anti-bixbyite Zn3N2, n-type carriers / HSE06 with spin–orbit coupling / highest power factor over relaxation time (300 K) 1.2 ×10¹⁰ W/(m K² s) / highest power factor over relaxation time (600 K) 3.3 ×10¹⁰ W/(m K² s) / highest power factor over relaxation time (900 K) 6.0 ×10¹⁰ W/(m K² s)
Li2B4O7 [I4_1cd], mobile holes (h⁺) / HSE06 with spin–orbit coupling (remark: The holes are so heavy that they may hop rather than move in bands, which the calculation assumes) / highest power factor over relaxation time (300 K) 9.1 ×10¹⁰ W/(m K² s) / highest power factor over relaxation time (600 K) 7.4 ×10¹⁰ W/(m K² s) / highest power factor over relaxation time (900 K) 6.0 ×10¹⁰ W/(m K² s)
HgBeSe2 [I-42d], mobile holes (h⁺) / HSE06 with spin–orbit coupling / highest power factor over relaxation time (with a coefficient of at least 100 microvolt per K, 300 K) 7.4 ×10¹⁰ W/(m K² s)
BaCaTaN3 [Cmcm], n-type carriers / HSE06 with spin–orbit coupling / highest power factor over relaxation time (with a coefficient of at least 100 microvolt per K, 600 K) 18 ×10¹⁰ W/(m K² s)
In3AlSb4 [P-43m], mobile holes (h⁺) / r2SCAN with spin–orbit coupling (remark: The undoped crystal's own electrons and holes change the coefficient by 10 μV/K or more up to 10¹⁸ per cm³ at 600 K and up to 10¹⁹ at 900 K, and the second set's often at heavier doping and lower temperature too. Those values, of which some even have their sign reversed, hang on the gap, and on giving electrons and holes the same relaxation time. r2SCAN usually makes a gap too narrow. HSE06 gives these bands a gap of 0.60 eV) / highest power factor over relaxation time (300 K) 4.8 ×10¹⁰ W/(m K² s) / highest power factor over relaxation time (600 K) 17 ×10¹⁰ W/(m K² s) / highest power factor over relaxation time (900 K) 37 ×10¹⁰ W/(m K² s)
BaSi4O9 [P321], electrons / HSE06 with spin–orbit coupling / highest power factor over relaxation time (300 K) 3.5 ×10¹⁰ W/(m K² s) / highest power factor over relaxation time (600 K) 12 ×10¹⁰ W/(m K² s) / highest power factor over relaxation time (900 K) 23 ×10¹⁰ W/(m K² s)
double perovskite Ba2CaTeO6, mobile holes (h⁺) / r2SCAN with spin–orbit coupling / highest power factor over relaxation time (300 K) 33 ×10¹⁰ W/(m K² s) / highest power factor over relaxation time (600 K) 53 ×10¹⁰ W/(m K² s) / highest power factor over relaxation time (900 K) 59 ×10¹⁰ W/(m K² s)
reidite (ZrSiO4), n-type carriers / r2SCAN with spin–orbit coupling (remark: The electrons are so heavy that they may hop rather than move in bands, which the calculation assumes) / highest power factor over relaxation time (300 K) 16 ×10¹⁰ W/(m K² s) / highest power factor over relaxation time (600 K) 18 ×10¹⁰ W/(m K² s) / highest power factor over relaxation time (900 K) 18 ×10¹⁰ W/(m K² s)
Ti(TeO3)2 [P21/c], electrons / r2SCAN with spin–orbit coupling / highest power factor over relaxation time (300 K) 13 ×10¹⁰ W/(m K² s) / highest power factor over relaxation time (600 K) 24 ×10¹⁰ W/(m K² s) / highest power factor over relaxation time (900 K) 26 ×10¹⁰ W/(m K² s)
AuF [P2_1/m], n-type carriers / r2SCAN with spin–orbit coupling (remark: The undoped crystal's own electrons and holes change the coefficient by 10 μV/K or more up to 10²⁰ per cm³ at 300 K, up to 10²¹ at 600 K and up to 10²¹ at 900 K, and the second set's often at heavier doping and lower temperature too. Those values, of which some even have their sign reversed, hang on the overlap, and on giving electrons and holes the same relaxation time. r2SCAN can close a real gap. HSE06 gives these bands a gap of 0.23 eV) / highest power factor over relaxation time (300 K) 11 ×10¹⁰ W/(m K² s) / highest power factor over relaxation time (600 K) 27 ×10¹⁰ W/(m K² s) / highest power factor over relaxation time (900 K) 26 ×10¹⁰ W/(m K² s)
BiTaO4 [Pnc2], n-type carriers / r2SCAN with spin–orbit coupling / highest power factor over relaxation time (300 K) 15 ×10¹⁰ W/(m K² s) / highest power factor over relaxation time (600 K) 27 ×10¹⁰ W/(m K² s) / highest power factor over relaxation time (900 K) 34 ×10¹⁰ W/(m K² s)
BaLaAgTe2Se [Cmcm], n-type carriers / r2SCAN with spin–orbit coupling / highest power factor over relaxation time (300 K) 3.5 ×10¹⁰ W/(m K² s) / highest power factor over relaxation time (600 K) 9.6 ×10¹⁰ W/(m K² s) / highest power factor over relaxation time (900 K) 17 ×10¹⁰ W/(m K² s)